[PBEsol] BeAgVO4 (I-4): ΔEf = -2.02 eV/atom
[MS-PBEl] Mg3PtAu2 (P4/mmm): electronic density of states near the Fermi level (within about 0.2 eV) = 0.291 states/eV per atom
[r2SCAN+D3(BJ)-ATM] Na2CdSnTe4 (I-4) (remark: doubtful: it includes the strain energy of another functional's geometry): ΔEf = -0.63 eV/atom
[r2SCAN] ordered Zr0.5Ti0.5NiGe2 (P4mm): cell parameter a = 3.746 angstrom, lattice constant c = 8.734 angstrom, density = 7.410 g/cm3, mean distance to the closest neighbouring atom = 2.537 angstrom
[PBEsol] Cr2FeCoAl8 (I4/mmm) (remark: not the ground state): ΔEf = -0.22 eV/atom
[PET-MAD-S 1.6 (machine-learned potential)] Nb4Cu3 (P6/mmm): bulk modulus K = 170 GPa
[HSE06] MgNiO2 (I41/amd) (remark: not the ground state): theoretical energy gap = 3.50 eV
[PBEsol] ZnIr2Sn2 (P-3m1): lowest q = 0 optical phonon frequency ν_opt (minus sign if imaginary) = 76.76 1/cm, ρph(300 K) in the ab plane = 14.61 μΩ-cm, c-axis ρe-ph at room temperature = 32.22 μΩ-cm, λ = 0.464, electron mean free path at room temperature = 7.229 nm
[r2SCAN] ordered LiMg0.5Zn0.5As (P-4m2): V/N = 18.4 Å³/atom
[HSE06] ZrRuSi2 (R-3m): theoretical energy gap = 0.00 eV
[r2SCAN-L] BaCuZn3 (I4mm), on the lattice of BaPtZn3: electronic density of states near the Fermi level (within about 0.2 eV) = 0.651 states/eV per atom
[r2SCAN] AlIn3N2PAs (Pm): V/N = 19.2 Å³/atom